First-principles data

MgLaYAl (P4̄3m) | DFT (r2SCAN) | mass density: 4.227 g cm⁻³ | average nearest-neighbor distance: 3.236 Å | a: 7.598 Å
ScSi₂ (scandium disilicide) (Cmcm) | DFT (r2SCAN) | mass density: 3.314 g cm⁻³ | average nearest-neighbor distance: 2.572 Å | a: 3.741 Å | b: 14.76 Å | lattice constant c: 3.671 Å | average nearest-neighbor distance at the 8-coordinate Si site: 2.714 Å
Mg₂Ru₃O₈ (C2/m) | DFT (PBEsol) | mass density: 5.714 g cm⁻³ | average nearest-neighbor distance: 1.985 Å | b: 5.571 Å | average nearest-neighbor distance at the 6-coordinate Mg site: 2.109 Å
RbLiAg2Te2 (P-3m1) | hybrid DFT (HSE06) | mass density: 5.503 g cm⁻³ | average nearest-neighbor distance: 2.999 Å | a: 4.734 Å | lattice constant c: 8.757 Å | average nearest-neighbor distance at the 12-coordinate Li site: 3.142 Å
Pb₃HfMn₂O₉ (P3̄m1) | hybrid DFT (HSE06) | mass density: 9.691 g cm⁻³ | average nearest-neighbor distance: 2.048 Å | a: 5.524 Å | lattice constant c: 6.835 Å | average nearest-neighbor distance at the 12-coordinate Pb site: 2.775 Å
BaW7O9 (P4/mmm) | DFT (r2SCAN) | mass density: 12.71 g cm⁻³ | average nearest-neighbor distance: 2.103 Å | a: 4.111 Å | lattice constant c: 12.12 Å | mean first-shell distance at the W site: 2.064 Å
Sr₂ScCuO₆ (Fm3̄m) | DFT (r2SCAN) | mass density: 5.225 g cm⁻³ | average nearest-neighbor distance: 2.071 Å | a: 7.845 Å | average nearest-neighbor distance at the 6-coordinate Cu site: 1.874 Å
V₅Se₂ (I4/mmm) | rVV10 | mass density: 6.118 g cm⁻³ | average nearest-neighbor distance: 2.593 Å | a: 3.155 Å | lattice constant c: 22.50 Å | mean first-shell distance at the V site: 2.783 Å
MgO (magnesium oxide) (R3m) | DFT (r2SCAN) | mass density: 2.836 g cm⁻³ | average nearest-neighbor distance: 1.970 Å | a: 3.252 Å | lattice constant c: 23.19 Å | average nearest-neighbor distance at the 4-coordinate Mg site: 1.973 Å; vs experimental value: MgO (Fm-3m): density = 3.584 g/cm³ (X-ray diffraction)
CoPt₂Al₅ (I4/mmm) | DFT (r2SCAN) | mass density: 8.594 g cm⁻³ | average nearest-neighbor distance: 2.556 Å | a: 3.870 Å | lattice constant c: 15.07 Å | average nearest-neighbor distance at the 12-coordinate Al site: 2.711 Å
HfGe3 (Cmcm) | DFT (r2SCAN) | mass density: 9.130 g cm⁻³ | average nearest-neighbor distance: 2.588 Å | a: 3.844 Å | b: 19.60 Å | lattice constant c: 3.827 Å | average nearest-neighbor distance at the 10-coordinate Hf site: 2.877 Å
Ti3VCr2N2 (P-3m1) | DFT (r2SCAN) (remark: doubtful) | mass density: 5.388 g cm⁻³ | average nearest-neighbor distance: 2.234 Å | a: 2.930 Å | lattice constant c: 27.07 Å | average nearest-neighbor distance at the 12-coordinate Cr site: 2.852 Å
CeIrGa3 (I4mm) | DFT (PBEsol) | mass density: 9.684 g cm⁻³ | average nearest-neighbor distance: 2.573 Å | a: 4.181 Å | lattice constant c: 10.62 Å | mean first-shell distance at the Ga site: 2.533 Å
HfV₂C (Cmcm) | DFT (r2SCAN) | mass density: 9.646 g cm⁻³ | average nearest-neighbor distance: 2.272 Å | a: 3.166 Å | b: 9.110 Å | lattice constant c: 6.981 Å | average nearest-neighbor distance at the 15-coordinate Hf site: 2.840 Å
Sr₂Ca₂Sb₂S (I4/mmm) | hybrid DFT (HSE06) | mass density: 3.815 g cm⁻³ | average nearest-neighbor distance: 2.922 Å | a: 5.190 Å | lattice constant c: 17.16 Å | average nearest-neighbor distance at the 4-coordinate S site: 2.595 Å
Y₃AsS (P2₁/m) | DFT (r2SCAN) | mass density: 4.908 g cm⁻³ | average nearest-neighbor distance: 2.774 Å | a: 7.892 Å | b: 3.914 Å | lattice constant c: 8.332 Å | β (conventional cell): 100.8 °